First-principles data

a 5-atom Re cluster on a free monolayer of MoS2, with one top S in 16 missing (lowest form found, unreacted with the surface) was studied in DFT (PBEsol) (remark: the same calculation in r2SCAN+rVV10 missed its lab check; each separated part has a vacancy of its own; rests on an intact structure that is metastable against reacting with the surface), where its binding energy per atom relative to isolated adatoms (positive = bound) equals 0.96 eV, its energy required to detach a single atom from the cluster onto the bare surface as an isolated adatom equals 0.79 eV and its fragmentation energy into adsorbed clusters of 3 and 2 atoms equals 2.75 eV.
Nb_4/WC(0001)-W (clean surface, W-terminated) (most favorable adsorption geometry found, cluster unreacted with the surface) was studied in RPBE (remark: the same calculation in r2SCAN+rVV10 missed its lab check), where its binding energy per atom relative to isolated adatoms (positive = bound) equals 0.45 eV, its energy required to detach a single atom from the cluster onto the bare surface as an isolated adatom equals 0.64 eV, its E/atom above the bulk metal equals 0.59 eV, its average binding energy per atom of the supported cluster, free-atom reference (positive = bound) equals 5.80 eV and its fragmentation energy into adsorbed clusters of 2 and 2 atoms equals 0.73 eV.
Within RPBE, a 6-atom Bi cluster on the bare TaC(100) surface (most favorable adsorption geometry found, cluster unreacted with the surface) (remark: the same calculation in r2SCAN+rVV10 missed its lab check) is found to have a binding energy per atom relative to isolated adatoms (positive = bound) of -0.12 eV, an energy required to detach a single atom from the cluster onto the bare surface as an isolated adatom of -0.34 eV, an average binding energy per atom of the supported cluster, free-atom reference (positive = bound) of 2.15 eV, a fragmentation energy into adsorbed clusters of 4 and 2 atoms of 0.02 eV and a fragmentation energy into adsorbed clusters of 3 and 3 atoms of -0.17 eV.
a 2-atom Nb cluster on bare NiAl(110) (lowest form found, unreacted with the surface) was studied in RPBE (remark: the same calculation in r2SCAN+rVV10 missed its lab check), where its binding energy per atom relative to isolated adatoms (positive = bound) equals 0.69 eV, its energy required to detach a single atom from the cluster onto the bare surface as an isolated adatom equals 1.38 eV, its E/atom above the bulk metal equals 1.77 eV and its average binding energy per atom of the supported cluster, free-atom reference (positive = bound) equals 4.61 eV.
a 6-atom Zn cluster on Cu(100) (lowest form found, unreacted with the surface) was studied in r²SCAN+rVV10 (remark: this method missed its lab check; a larger cell may hold a lower, longer shape), where its binding energy per atom relative to isolated adatoms (positive = bound) equals 0.15 eV, its energy required to detach a single atom from the cluster onto the bare surface as an isolated adatom equals 0.22 eV, its E/atom above the bulk metal equals -0.19 eV, its average binding energy per atom of the supported cluster, free-atom reference (positive = bound) equals 1.87 eV, its fragmentation energy into adsorbed clusters of 4 and 2 atoms equals 0.26 eV and its fragmentation energy into adsorbed clusters of 3 and 3 atoms equals 0.22 eV.
Mg_5 cluster supported on a MoSe₂ monolayer (most favorable adsorption geometry found, cluster unreacted with the surface) was studied in r²SCAN+rVV10 (remark: this method missed its lab check), where its binding energy per atom relative to isolated adatoms (positive = bound) equals 0.46 eV, its E/atom above the bulk metal equals 0.93 eV, its average binding energy per atom of the supported cluster, free-atom reference (positive = bound) equals 0.88 eV and its fragmentation energy into adsorbed clusters of 3 and 2 atoms equals 0.82 eV.
Sn_6 cluster supported on a MoTe₂ monolayer (most favorable adsorption geometry found, cluster unreacted with the surface) was studied in r²SCAN+rVV10 (remark: this method missed its lab check), where its binding energy per atom relative to isolated adatoms (positive = bound) equals 1.60 eV, its energy required to detach a single atom from the cluster onto the bare surface as an isolated adatom equals 2.29 eV, its average binding energy per atom of the supported cluster, free-atom reference (positive = bound) equals 2.80 eV, its fragmentation energy into adsorbed clusters of 4 and 2 atoms equals 2.68 eV and its fragmentation energy into adsorbed clusters of 3 and 3 atoms equals 2.65 eV.
Within RPBE, Sn 3-atom cluster supported on TiN(111) with a complete O layer occupying the next layer of N sites (most favorable adsorption geometry found, cluster unreacted with the surface) (remark: the same calculation in r2SCAN+rVV10 missed its lab check; an idealized termination) is found to have a binding energy per atom relative to isolated adatoms (positive = bound) of -0.32 eV and an average binding energy per atom of the supported cluster, free-atom reference (positive = bound) of 2.04 eV.